First-principles data

BLYP predicts that SrCd2O3 in Cmmm has a lowest q = 0 optical phonon frequency ν_opt (minus sign if imaginary) of -162.3 cm⁻¹.

DFT (r2SCAN) gives Si3Ge7 in R3m (+2% biaxial strain in the (0001) plane) a strain energy per atom of 10.26 meV per atom and a mean in-plane stress σ_∥ (positive = tensile) of 3.604 GPa.